Q: What does r2SCAN+rVV10 give for the etch step (*O)3Si(OH) + H2O(g) + H2O(g) → (*O)2Si(OH)2 + *OH + H2O(g) (H2O breaking the Si-O back bond, with a second H2O as the proton's relay) on α-cristobalite SiO2(101) surface with 4.9 NH2 groups per nm² (simulation box with 1.63 nm² in-plane area) (remark: the surface is metastable, as it has a lower form; charges from the smooth valence density)?
A: The Bader charge QB (reacting Si, TS) is 3.25 e.